Calculated properties

We ran r2SCAN on the (11-20) F6MoZn surface in R-3, no. 148 (d_slab = 10.4 Å) and found that its mean NN distance is 1.925 Å, its z_max − z_min of the slab's atomic positions is 9.697 Å and its minimum distance between any two atoms is 1.863 Å.
When the (0001) surface of CoNi2 in P-3m1 (18.0 Å film) is calculated with r²SCAN-L, the work function φ is 4.8 eV.